Simulation summary

Compound	System	Theory	Remark	Reaction threshold energy from thermochemistry at 0 K [eV]
the gas-phase dissociative ionization e⁻ + RuO2I2 → RuO2I⁺ + I + 2 e⁻	-	CCSD(T)//ωB97X-D3(BJ)	not checked against measurements; some of this molecule's thresholds have a large triples correction; includes a large, rough spin-orbit shift; a ground state's spin is unsure	11.30
the gas-phase dissociative ionization e⁻ + GeMeBr2 → GeMeBr⁺ + Br + 2 e⁻	-	r²SCAN-D4//ωB97X-D3(BJ)	not checked against measurements	10.81
the gas-phase dissociative electron attachment e⁻ + GeH2F2 → GeHF2 + H⁻	-	r²SCAN-D4//ωB97X-D3(BJ)	not checked against measurements	2.71
the gas-phase dissociative ionization e⁻ + CH2FCH=CH2 → CHFCHCH2⁺ + H + 2 e⁻	parent molecule: 3-fluoropropene	PBE0-D3(BJ)//ωB97X-D3(BJ)	-	11.27
gas-phase dissociative electron attachment e⁻ + Nb(NtBu)(OH) → Nb(OH) + NtBu⁻	-	ωB97M-V//ωB97X-D3(BJ)	not checked against measurements; a ground state's spin is unsure	4.94
the gas-phase dissociative ionization e⁻ + MoCp(NO) → MoCp⁺ + NO + 2 e⁻	-	ωB97M-V//ωB97X-D3(BJ)	not checked against measurements; a ground state's spin is unsure; spin-contaminated	8.87
the gas-phase dissociative ionization e⁻ + MgCp(SH) → MgCp + SH⁺ + 2 e⁻	-	PBE0-D3(BJ)//ωB97X-D3(BJ)	not checked against measurements	13.89
the gas-phase dissociative electron attachment e⁻ + Hguan → (CH3)2CHNHC(N(CH3)2)NC(CH3)2⁻ + H	parent molecule: N,N'-diisopropyl-N'',N''-dimethylguanidine	PBE0-D3(BJ)//ωB97X-D3(BJ)	not checked against measurements	3.64
gas-phase dissociative ionization e⁻ + TiCl3(NEt2) → TiCl2(NEt2)⁺ (rearranged) + Cl + 2 e⁻	-	r²SCAN-D4//ωB97X-D3(BJ)	not checked against measurements	11.42
gas-phase electron-impact dissociative ionization SbH2F + e⁻ → H⁺ + SbHF + 2e⁻	-	CCSD(T)//ωB97X-D3(BJ)	not checked against measurements	16.35
the gas-phase dissociative ionization e⁻ + Si(iPr)Cl3 → Si(iPr)Cl2⁺ + Cl + 2 e⁻	-	B2GP-PLYP-D3(BJ)//ωB97X-D3(BJ)	not checked against measurements	11.80
gas-phase dissociative ionization e⁻ + Y(EtCp)3 → Y(EtCp)2⁺ (rearranged) + EtCp + 2 e⁻	-	ωB97M-V//ωB97X-D3(BJ)	not checked against measurements	8.34
gas-phase dissociative electron attachment e⁻ + tBu-amd → (CH3)2CNC(CH3)NC(CH3)3 + CH3⁻	parent molecule: the neutral radical of the N,N'-di-tert-butylacetamidinato ligand	PBE0-D3(BJ)//ωB97X-D3(BJ)	not checked against measurements	0.86
the gas-phase dissociative ionization e⁻ + RuCpEt(CO) → RuCp(CO)⁺ + C2H5 + 2 e⁻	-	B2GP-PLYP-D3(BJ)//ωB97X-D3(BJ)	not checked against measurements	9.55
gas-phase dissociative electron attachment e⁻ + SiMe2(nBu) → SiMe2⁻ + nBu	-	PBE0-D3(BJ)//ωB97X-D3(BJ)	not checked against measurements	2.11
the gas-phase dissociative electron attachment e⁻ + Al(GeH3)Cl2 → Al(GeH3)Cl + Cl⁻	-	r²SCAN-D4//ωB97X-D3(BJ)	not checked against measurements	1.33
dissociative ionization of gaseous Ir(CO)3 by electron impact to give Ir(CO)2 + CO⁺ + 2 e⁻	-	PBE0-D3(BJ)//ωB97X-D3(BJ)	not checked against measurements	15.61
gas-phase dissociative ionization e⁻ + CoCp(NH3) → Co(NH3)⁺ + Cp + 2 e⁻	-	B2GP-PLYP-D3(BJ)//ωB97X-D3(BJ)	not checked against measurements; spin-contaminated; an electronic state is unsure	10.19
the gas-phase dissociative ionization e⁻ + SiMeF2 → SiMeF⁺ + F + 2 e⁻	-	CCSD(T)//ωB97X-D3(BJ)	not checked against measurements	14.03
gas-phase electron-impact dissociative ionization e + Mo(CO)2(PF3) → Mo(CO)(PF3)⁺ + CO + 2e	-	B2GP-PLYP-D3(BJ)//ωB97X-D3(BJ)	not checked against measurements; a ground state's spin is unsure	9.97
gas-phase dissociative ionization e⁻ + BCl(OtBu) → B(OtBu) + Cl⁺ + 2 e⁻	-	r²SCAN-D4//ωB97X-D3(BJ)	not checked against measurements	16.53
gas-phase dissociative ionization e⁻ + RhCp(CO)(CNMe) → RhCp(CO)⁺ + CNMe + 2 e⁻	CNMe: methyl isocyanide	ωB97M-V//ωB97X-D3(BJ)	not checked against measurements	8.94
gas-phase DEA channel TaCl2(OH) + e⁻ → TaCl2⁻ + OH	-	r²SCAN-D4//ωB97X-D3(BJ)	not checked against measurements; a ground state's spin is unsure	4.18
the gas-phase dissociative ionization e⁻ + CCl2Br2 → CClBr2 + Cl⁺ + 2 e⁻	-	r²SCAN-D4//ωB97X-D3(BJ)	-	15.74